Computed values

Calculations on a-Se-Ge-Si (34 at.% Ge and 23 at.% Si, balance Se) with r2SCAN+rVV10 (remark: a learned potential made the glass; this method failed its lab check; its conductivities tend to be low) yield an Allen-Feldman thermal conductivity at 600 K of 0.213 W/(m·K).

With HSE, we obtain for a $\mathrm{Zr_{Ge}}$ center in a-GeO$_{2}$ (remark: this method missed its lab check; a learned potential made the glass) a standard deviation over sites of the vertical charge transition level above the VBM, charge +1 to 0 of 0.47 eV.